Computed values

Au3InSb [P-6m2] | r2SCAN | formation energy 0.0 eV per atom